- iron on the indium site near the interface of a-HfO$_2$ on a-In$_2$O$_3$, a-In$_2$O$_3$ side of interface 1, d = 3.0 Å: DFT-r2SCAN (remark: one site in one model; shallow levels aren't counted; includes a wider rearrangement of the stack) stable charge state at the VBM of amorphous In$_2$O$_3$ 3 e, stable charge state at the CBM of amorphous In$_2$O$_3$ 1 e